Computed values

When beta-GaS (P6_3/mmc) (+0.75% [11-20] uniaxial strain) is calculated with rev-vdW-DF2, the directional harmonic mean hole mass ⟨1/mh*⟩⁻¹ is 0.373 m_0, the strain energy is 0.314 meV atom⁻¹ and the uniaxial stress (tension positive) is 0.757 GPa.
We ran r2SCAN-L on monoclinic As2MgO8Sn (C2/m) (remark: doubtful) and found that its directional harmonic mean hole mass ⟨1/mh*⟩⁻¹ is 2.060 m_0.
We ran TASK on Ga3Se2S (P3m1) (+0.75% biaxial strain in the (0001) plane) (remark: doubtful: the cell may not be fully relaxed) and found that its directional harmonic mean hole mass ⟨1/mh*⟩⁻¹ is 0.499 m_0.
When monoclinic Ba2GeS3 (C2/c) is calculated with r2SCAN (remark: doubtful), the directional harmonic mean hole mass ⟨1/mh*⟩⁻¹ is 1.752 m_0.
When C10H4Br2N4S4 (P21/c) (at 4 GPa) is calculated with rVV10 (remark: doubtful), the directional harmonic mean hole mass ⟨1/mh*⟩⁻¹ is 1.048 m_0.
We ran optB88-vdW on orthorhombic HgO (-2.4% strain along the [010] axis, no transverse cell relaxation) (remark: doubtful) and found that its directional harmonic mean hole mass ⟨1/mh*⟩⁻¹ is 1.254 m_0.
When triclinic C10H8Cl2CuI2N2 (P-1) (+1% [100] uniaxial strain) is calculated with optB88-vdW, the directional harmonic mean hole mass ⟨1/mh*⟩⁻¹ is 2.167 m_0 and the maximum atom-resolved spin moment is 0.474 μB.
We ran rVV10 on triclinic C14N2H6SeS (P1) (remark: doubtful) and found that its directional harmonic mean hole mass ⟨1/mh*⟩⁻¹ is 0.557 m_0.